Simulation summary

Within PBE, the (10-10) surface of wurtzite ZnS (P63mc) (6.7 Å film) is found to have an E_vac − E_VBM of 6.0 eV. Experiment gives ZnS (phase not stated) an ionisation energy of 7.5 eV.
NbTaN (P31m) was studied in PBEsol, where its N(E) within ~0.4 eV of E_F equals 0.398 states/eV per atom.
Within PW91, the (010) surface of BeNi3Al2 (Cmmm) (12.0 Å film) is found to have a WF of 4.5 eV.
TaHfSi (Ima2) was studied in rev-vdW-DF2, where its N(E) within ~0.2 eV of E_F equals 0.528 states/eV per atom.
Within PBEsol, bismuth manganite (R3c) is found to have a N(E) within ~0.4 eV of E_F of 0.170 states/eV per atom, a spin polarisation near the Fermi level of 61.80 %, a modulus of rigidity (Hill average) of 52.60 GPa, an E_Hill of 139.1 GPa, a C11 of 238.2 GPa and a C12 of 140.5 GPa.
Within rev-vdW-DF2, GaInS2 (R3m) is found to have a volume per atom of 24 Å³/atom.
Within PBEsol, the (110) surface of TiVSi4 (F222) (4.1 Å film) (remark: doubtful: it includes the strain energy of another functional's geometry) is found to have an E_surf of 2.1 J m-2.
Within MACE-MPA-0 (machine-learned potential), the MoW (001) surface (P2_1/m) (5.2 Å slab) is found to have an E_surf of 3.1 J m-2.